Simulation summary

ScPt6Ag (P4/mmm), biaxial ε_∥ = -0.8%, (001) plane by DFT-r2SCAN → lattice strain perpendicular to the (001) planes 0.940 %
Zr2WSi2 (P4/mbm), +0.8% biaxial strain in the (001) plane by DFT-r2SCAN → lattice strain perpendicular to the (001) planes -0.685 %
HfTe (P4/nmm), +2.4% biaxial strain in the (001) plane by r²SCAN+D3(BJ) → lattice strain perpendicular to the (001) planes -2.697 %
Ti2TaSn (P42/mmc), biaxial ε_∥ = +1%, (001) plane by DFT-r2SCAN → lattice strain perpendicular to the (001) planes -0.686 %